Task: estimate the DFT-PBE result for TaRuCo2 [P4/mmm].
Answer: elastic constant C13 185.0 GPa, elastic constant C33 368.8 GPa and elastic constant C44 171.3 GPa

Q: What does DFT-PBEsol give for CdZnSSe [P3m1]?
A: The elastic constant C13 is 41.99 GPa, the elastic constant C33 is 117.7 GPa, the elastic constant C44 is 18.08 GPa, the Poisson's ratio (Hill average) is 0.344, the longitudinal speed of sound in a polycrystal is 4.159 km/s and the transverse speed of sound in a polycrystal is 2.029 km/s.

Q: What does DFT (r2SCAN) give for WP [I41md]?
A: The elastic constant C13 is 173.9 GPa, the elastic constant C33 is 353.0 GPa, the elastic constant C44 is 121.2 GPa, the Poisson's ratio (Hill average) is 0.281, the longitudinal speed of sound in a polycrystal is 5.893 km/s and the transverse speed of sound in a polycrystal is 3.254 km/s.

Task: estimate the DFT-PBE result for Pd2Si [I4/mmm, no. 139].
Answer: elastic constant C13 139.2 GPa, elastic constant C33 184.5 GPa, elastic constant C44 45.02 GPa, Poisson's ratio (Hill average) 0.382, longitudinal speed of sound in a polycrystal 5.011 km/s and transverse speed of sound in a polycrystal 2.186 km/s

Task: estimate the DFT-PBE result for ScAlO3 [R3c, no. 161].
Answer: elastic constant C13 89.43 GPa, elastic constant C33 245.6 GPa, elastic constant C44 96.08 GPa, Poisson's ratio (Hill average) 0.267, longitudinal speed of sound in a polycrystal 8.832 km/s and transverse speed of sound in a polycrystal 4.982 km/s
In the lab, ScAlO3 (perovskite, Pnma) shows a longitudinal speed of sound of 10.08 km/s (isotropic aggregate value) and a transverse speed of sound of 5.72 km/s (isotropic aggregate).

Q: What does rVV10 give for YI [P-3m1, no. 164]?
A: The elastic constant C13 is 11.45 GPa, the elastic constant C33 is 45.28 GPa, the elastic constant C44 is 7.06 GPa and the Poisson's ratio (Hill average) is 0.326.

Task: estimate the DFT-PBEsol result for LiScO2 [P41212, no. 92].
Answer: elastic constant C13 58.68 GPa, elastic constant C33 123.6 GPa, elastic constant C44 30.09 GPa and Poisson's ratio (Hill average) 0.372

Q: What does DFT-PBEsol give for VTiC2 [P4/mmm]?
A: The elastic constant C13 is 120.2 GPa, the elastic constant C33 is 656.5 GPa, the elastic constant C44 is 191.7 GPa, the Poisson's ratio (Hill average) is 0.206, the longitudinal speed of sound in a polycrystal is 10.29 km/s and the transverse speed of sound in a polycrystal is 6.259 km/s.

Task: estimate the DFT (r2SCAN) result for Ru3Rh [P-6m2, no. 187].
Answer: elastic constant C13 178.7 GPa, elastic constant C33 628.6 GPa, elastic constant C44 149.0 GPa, Poisson's ratio (Hill average) 0.267, longitudinal speed of sound in a polycrystal 6.700 km/s and transverse speed of sound in a polycrystal 3.777 km/s

Q: What does DFT-PBE give for rutile MoO2?
A: The elastic constant C13 is 176.4 GPa, the elastic constant C33 is 454.9 GPa, the elastic constant C44 is 98.01 GPa and the Poisson's ratio (Hill average) is 0.322.

Task: estimate the DFT-PBE result for SrAl2TiO6 [P4/mmm, no. 123].
Answer: elastic constant C13 94.84 GPa, elastic constant C33 342.4 GPa, elastic constant C44 113.1 GPa, Poisson's ratio (Hill average) 0.236, longitudinal speed of sound in a polycrystal 8.527 km/s and transverse speed of sound in a polycrystal 5.011 km/s

Task: estimate the DFT (r2SCAN) result for Ca4AsBiO [I4mm, no. 107].
Answer: elastic constant C13 24.89 GPa, elastic constant C33 87.00 GPa and elastic constant C44 34.35 GPa

Task: estimate the PBE+D3(BJ) result for BiInSe2Te [R3m, no. 160].
Answer: elastic constant C13 24.53 GPa, elastic constant C33 40.18 GPa, elastic constant C44 10.55 GPa and Poisson's ratio (Hill average) 0.327

Task: estimate the DFT-PBE result for ScInO3 [R3c, no. 161].
Answer: elastic constant C13 104.2 GPa, elastic constant C33 215.3 GPa, elastic constant C44 65.54 GPa, Poisson's ratio (Hill average) 0.316, longitudinal speed of sound in a polycrystal 6.758 km/s and transverse speed of sound in a polycrystal 3.507 km/s

Task: estimate the AM05 result for InLiSe [P4/mmm, no. 123].
Answer: elastic constant C13 -2.63 GPa, elastic constant C33 117.7 GPa and elastic constant C44 4.49 GPa

Task: estimate the DFT-PBEsol result for ScIn2AlN4 [P3m1, no. 156].
Answer: elastic constant C13 107.5 GPa, elastic constant C33 225.6 GPa, elastic constant C44 52.66 GPa, Poisson's ratio (Hill average) 0.332, longitudinal speed of sound in a polycrystal 6.506 km/s and transverse speed of sound in a polycrystal 3.262 km/s